Compound, Case, Method, Remark, "Oxygen-zirconium distance in the transition-state geometry, for the bond that forms [Å]", "Hydrogen-fluorine distance in the transition-state geometry, for the bond that forms [Å]", Interatomic H-O distance in the activated complex (bond cleaved by the reaction) [Å], Lower bound on the imaginary-mode wavenumber of the transition state [1/cm]
fluorinated m-ZrO₂(-111) with 18.0 F/nm², "ligand transfer F* + Hacac → acac* + HF, which hands acac to a top Zr atom (originally bonded to 5 F and 3 O), surface unit cell of 1.33 nm²", r2SCAN+rVV10, "the starting site has a lower form; the surface is metastable, as it has a lower form", 2.42, 0.93, 2.22, 412